DFT results

| Compound | Space group | Case | Theory | Volume per atom [Å^3/atom] |
|---|---|---|---|---|
| MoN2 (molybdenum dinitride) | P-6m2 | at 4 GPa | PET-MAD-S 1.6 (machine-learned potential) | 9.2 |
| AsGaHgTe | Cm | - | MACE-MPA-0 (machine-learned potential) | 29.9 |